First-principles data

At the LAK on r2SCAN geometries level, an O atom (bonded to 3 Ga; 1.57 Å from the defect) at interstitial H (charge +1; as a hydroxyl; nearest metals Ga at 2.3 Å, Ga at 2.4 Å, Ga at 2.4 Å, Ga at 2.8 Å and Ga at 3.0 Å) in Ga2O3 (amorphous) (remark: such values missed their lab check; a learned potential made the glass) shows a C_Q(¹⁷O) of 2.41 MHz. At the LAK on r2SCAN geometries level, an O atom (bonded to 2 In and 2 Zn; 3.49 Å from the defect) at interstitial H (charge -1; as H on metal; nearest metals Zn at 1.6 Å, Zn at 1.8 Å, Zn at 2.3 Å, Zn at 3.1 Å and In at 3.3 Å) in amorphous In-Zn-O with In:Zn = 1:2 (remark: such values missed their lab check; a learned potential made the glass; usually not the lowest form at this charge; includes a lasting rearrangement of the glass) shows a C_Q(¹⁷O) of -2.25 MHz. According to LAK on r2SCAN geometries, an O atom (bonded to 1 Ga and 2 Zn; 3.32 Å from the defect) at an O vacancy (charge 0; the missing O was bonded to 3 Ga; nearest metals Ga at 1.4 Å, Ga at 1.6 Å, Ga at 2.3 Å, Ga at 3.4 Å and Zn at 3.4 Å) in amorphous Ga-Zn-O with Ga:Zn = 2:1 (remark: such values missed their lab check; a learned potential made the glass; the sign means little, as η is near 1) has a C_Q(¹⁷O) of -3.78 MHz. At the r2SCAN meta-GGA level, an O atom (bonded to 2 In and 1 Ga; to 3 In and 1 Ga without the defect; 3.82 Å from the defect) at interstitial H (charge -1; as a hydroxyl; nearest metals Ga at 2.2 Å, Ga at 2.5 Å, Ga at 2.7 Å, Zn at 2.8 Å and In at 3.0 Å) in InGaZnO4 (amorphous) (remark: such values missed their lab check; a learned potential made the glass; metals trap two of the electrons, and in HSE06 such forms are almost never as stable as charge +1; includes a lasting rearrangement of the glass) shows a C_Q(¹⁷O) of 5.37 MHz and an EFG asymmetry parameter η of 0.25. At the HSE06 on r2SCAN geometries level, an O atom (bonded to 2 Ga and 1 Zn; 2.87 Å from the defect) at an O vacancy (charge 0; the missing O was bonded to 2 Ga and 1 Zn; nearest metals Ga at 1.5 Å, Ga at 1.8 Å, Zn at 2.7 Å, Ga at 3.4 Å and Zn at 3.5 Å) in amorphous oxide with a metal composition of In:Ga:Zn = 1:3:2 (remark: such values missed their lab check; a learned potential made the glass; the sign means little, as η is near 1) shows a C_Q(¹⁷O) of 3.88 MHz. At the HSE06 on r2SCAN geometries level, an O atom (bonded to 3 In and 1 Zn; 3.15 Å from the defect) at an O vacancy holding one H (charge -1; as H on metal; the missing O was bonded to 3 In and 1 Zn; nearest metals In at 2.0 Å, In at 2.1 Å, Zn at 2.3 Å, In at 2.5 Å and Zn at 3.3 Å) in amorphous oxide with a metal composition of In:Ga:Zn = 2:1:1 (remark: such values missed their lab check; a learned potential made the glass; it may ionize in a larger cell; metals trap two of the electrons, and in HSE06 such forms are almost never as stable as charge +1; includes a lasting rearrangement of the glass) shows a C_Q(¹⁷O) of 2.70 MHz. At the r2SCAN meta-GGA level, an O atom (bonded to 1 In and 2 Ga at 1.83 to 2.06 Å) in amorphous oxide with a metal composition of In:Ga:Zn = 1:2:1 (sample 1, generated by quenching, no defect introduced) (remark: such values missed their lab check; a learned potential made the glass) shows a C_Q(¹⁷O) of 5.73 MHz and an EFG asymmetry parameter η of 0.57. According to HSE06 on r2SCAN geometries, an O atom (bonded to 3 Ga; 2.56 Å from the defect) at an O vacancy (charge 0; the missing O was bonded to 3 Ga; nearest metals Ga at 1.4 Å, Ga at 1.5 Å, Ga at 2.3 Å, Ga at 2.7 Å and Ga at 3.4 Å) in amorphous In-Ga-O with In:Ga = 1:5 (remark: such values missed their lab check; a learned potential made the glass; includes a lasting rearrangement of the glass) has a C_Q(¹⁷O) of 5.38 MHz. At the HSE06 on r2SCAN geometries level, an O atom (bonded to 1 In, 1 Ga and 2 Zn at 1.86 to 2.23 Å) in amorphous oxide with a metal composition of In:Ga:Zn = 1:1:4 (sample 3, generated by quenching, no defect introduced) (remark: such values missed their lab check; a learned potential made the glass) shows a C_Q(¹⁷O) of 3.70 MHz. At the r2SCAN with semicore states level, an O atom (bonded to 2 In, 1 Ga and 1 Zn at 1.93 to 2.22 Å) in amorphous In-Ga-Zn oxide (In:Ga:Zn = 5:1:6) (defect-free, quenched sample 3) (remark: such values missed their lab check; a learned potential made the glass; the sign means little, as η is near 1) shows a C_Q(¹⁷O) of -2.03 MHz. At the r2SCAN meta-GGA level, an O atom (bonded to 4 In at 2.18 to 2.26 Å) in amorphous In-Zn-O with In:Zn = 5:1 (sample 1, generated by quenching, no defect introduced) (remark: such values missed their lab check; a learned potential made the glass) shows a C_Q(¹⁷O) of 1.54 MHz and an EFG asymmetry parameter η of 0.45. At the HSE06 on r2SCAN geometries level, an O atom (bonded to 2 In, 1 Ga and 1 Zn at 1.85 to 2.38 Å) in amorphous oxide with a metal composition of In:Ga:Zn = 1:1:2 (sample 5, generated by quenching, no defect introduced) (remark: such values missed their lab check; a learned potential made the glass) shows a C_Q(¹⁷O) of 3.58 MHz. At the r2SCAN meta-GGA level, an O atom (bonded to 2 In, 1 Ga and 1 Zn; 3.81 Å from the defect) at an O vacancy holding one H (charge +1; as H on metal; the missing O was bonded to 1 In, 1 Ga and 2 Zn; nearest metals Ga at 1.8 Å, Zn at 2.0 Å, Zn at 2.4 Å, In at 2.6 Å and Zn at 3.5 Å) in amorphous oxide with a metal composition of In:Ga:Zn = 2:1:3 (remark: such values missed their lab check; a learned potential made the glass) shows a C_Q(¹⁷O) of -1.58 MHz and an EFG asymmetry parameter η of 0.79. According to r2SCAN meta-GGA, an O atom (bonded to 3 In and 1 Ga; 3.40 Å from the defect) at interstitial H (charge -1; as H on metal; nearest metals Ga at 1.8 Å, In at 1.8 Å, In at 2.9 Å, Ga at 3.0 Å and Ga at 3.3 Å) in amorphous In-Ga-O with In:Ga = 2:1 (remark: such values missed their lab check; a learned potential made the glass; usually not the lowest form at this charge) has a C_Q(¹⁷O) of 3.13 MHz and an EFG asymmetry parameter η of 0.57. At the HSE06 on r2SCAN geometries level, an O atom (bonded to 1 Ga and 2 Zn; 1.73 Å from the defect) at interstitial H (charge +1; as a hydroxyl; nearest metals Ga at 2.4 Å, Zn at 2.4 Å, Zn at 2.4 Å, Zn at 2.7 Å and Zn at 2.9 Å) in amorphous Ga-Zn-O with Ga:Zn = 1:2 (remark: such values missed their lab check; a learned potential made the glass; includes a lasting rearrangement of the glass) shows a C_Q(¹⁷O) of 3.70 MHz. At the LAK on r2SCAN geometries level, an O atom (bonded to 3 In at 2.02 to 2.21 Å) in amorphous In-Ga oxide (In:Ga = 3:1) (defect-free, quenched sample 1) (remark: such values missed their lab check; a learned potential made the glass) shows a C_Q(¹⁷O) of 4.78 MHz. According to r2SCAN with semicore states, an O atom (bonded to 2 In, 1 Ga and 1 Zn at 1.84 to 2.43 Å) in amorphous oxide with a metal composition of In:Ga:Zn = 4:2:3 (sample 6, generated by quenching, no defect introduced) (remark: such values missed their lab check; a learned potential made the glass) has a C_Q(¹⁷O) of 3.16 MHz. At the HSE06 on r2SCAN geometries level, an O atom (bonded to 2 In and 2 Zn; 3.49 Å from the defect) at interstitial H (charge -1; as a hydroxyl; nearest metals Zn at 2.2 Å, Zn at 2.3 Å, In at 2.5 Å, In at 2.6 Å and In at 2.6 Å) in amorphous In-Zn-O with In:Zn = 1:3 (remark: such values missed their lab check; a learned potential made the glass; it may ionize in a larger cell; metals trap two of the electrons, and in HSE06 such forms are almost never as stable as charge +1; includes a lasting rearrangement of the glass) shows a C_Q(¹⁷O) of 2.96 MHz. According to r2SCAN meta-GGA, an O atom (bonded to 3 In and 1 Ga at 1.88 to 2.23 Å) in amorphous oxide with a metal composition of In:Ga:Zn = 10:1:1 (sample 4, generated by quenching, no defect introduced) (remark: such values missed their lab check; a learned potential made the glass) has a C_Q(¹⁷O) of -2.94 MHz and an EFG asymmetry parameter η of 0.21. At the LAK on r2SCAN geometries level, an O atom (bonded to 3 Ga; 2.99 Å from the defect) at an O vacancy holding one H (charge +1; as H on metal; the missing O was bonded to 3 Ga; nearest metals Ga at 1.8 Å, Ga at 2.0 Å, Ga at 2.0 Å, Zn at 3.2 Å and Ga at 3.4 Å) in amorphous Ga-Zn-O with Ga:Zn = 5:1 (remark: such values missed their lab check; a learned potential made the glass; includes a lasting rearrangement of the glass) shows a C_Q(¹⁷O) of 2.63 MHz. According to LAK on r2SCAN geometries, an O atom (bonded to 4 In; 2.83 Å from the defect) at an O vacancy holding one H (charge +1; as H on metal; the missing O was bonded to 1 In and 2 Ga; nearest metals Ga at 1.8 Å, In at 2.0 Å, Ga at 2.7 Å, Ga at 3.0 Å and In at 3.2 Å) in amorphous In-Ga oxide (In:Ga = 1:1) (remark: such values missed their lab check; a learned potential made the glass) has a C_Q(¹⁷O) of 1.63 MHz. According to HSE06 on r2SCAN geometries, an O atom (bonded to 2 Ga and 1 Zn; 2.76 Å from the defect) at interstitial H (charge -1; as a hydroxyl; nearest metals Ga at 2.3 Å, Zn at 2.5 Å, Zn at 2.8 Å, Zn at 2.9 Å and Zn at 3.0 Å) in amorphous Ga-Zn-O with Ga:Zn = 1:1 (remark: such values missed their lab check; a learned potential made the glass; metals trap two of the electrons, and in HSE06 such forms are almost never as stable as charge +1; includes a lasting rearrangement of the glass) has a C_Q(¹⁷O) of 4.95 MHz. At the r2SCAN meta-GGA level, an O atom (neighbours Zn at 1.82 Å (which has 4 O), Ga at 1.82 Å (4 O), Zn at 1.94 Å (4 O); 3.88 Å from the defect) at an O vacancy holding one H (charge -1; as H on metal; the missing O was bonded to 1 In, 2 Ga and 1 Zn; nearest metals Ga at 1.7 Å, Ga at 1.7 Å, Zn at 1.9 Å, In at 2.6 Å and Ga at 3.2 Å) in amorphous oxide with a metal composition of In:Ga:Zn = 1:3:6 (remark: such values missed their lab check; a learned potential made the glass; metals trap two of the electrons, and in HSE06 such forms are almost never as stable as charge +1) shows a C_Q(¹⁷O) of -5.28 MHz and an EFG asymmetry parameter η of 0.57. At the HSE06 on r2SCAN geometries level, an O atom (neighbours Zn at 2.03 Å (which has 4 O), In at 2.16 Å (5 O), In at 2.21 Å (5 O), In at 2.47 Å (6 O); 2.4 Å from the defect) at interstitial H (charge -1; as H on metal; nearest metals In at 1.8 Å, In at 1.9 Å, Zn at 2.9 Å, In at 3.0 Å and Zn at 3.4 Å) in amorphous In-Zn oxide (In:Zn = 2:1) (remark: such values missed their lab check; a learned potential made the glass; usually not the lowest form at this charge; the sign means little, as η is near 1) shows a C_Q(¹⁷O) of -2.80 MHz and an EFG asymmetry parameter η of 0.94. At the HSE06 on r2SCAN geometries level, an O atom (bonded to 3 In; to 4 In without the defect; 2.15 Å from the defect) at an O vacancy (charge +2; the missing O was bonded to 4 In; nearest metals In at 2.1 Å, In at 2.3 Å, In at 2.3 Å, In at 2.6 Å and Zn at 3.0 Å) in amorphous In-Zn-O with In:Zn = 1:1 (remark: such values missed their lab check; a learned potential made the glass) shows a C_Q(¹⁷O) of 4.50 MHz. At the HSE06 on r2SCAN geometries level, an O atom (bonded to 4 In at 2.14 to 2.30 Å) in amorphous In2O3 (defect-free, quenched sample 1) (remark: such values missed their lab check; a learned potential made the glass) shows a C_Q(¹⁷O) of 1.09 MHz. According to HSE06 on r2SCAN geometries, an O atom (bonded to 4 In at 2.02 to 2.54 Å) in amorphous oxide with a metal composition of In:Ga:Zn = 3:1:1 (sample 3, generated by quenching, no defect introduced) (remark: such values missed their lab check; a learned potential made the glass) has a C_Q(¹⁷O) of 4.00 MHz. According to LAK on r2SCAN geometries, an O atom (bonded to 1 In and 2 Ga; 2.72 Å from the defect) at interstitial H (charge -1; as H on metal; nearest metals Zn at 1.7 Å, Ga at 1.7 Å, Ga at 3.1 Å, Ga at 3.4 Å and Zn at 3.5 Å) in amorphous oxide with a metal composition of In:Ga:Zn = 2:2:1 (remark: such values missed their lab check; a learned potential made the glass; usually not the lowest form at this charge) has a C_Q(¹⁷O) of 5.39 MHz.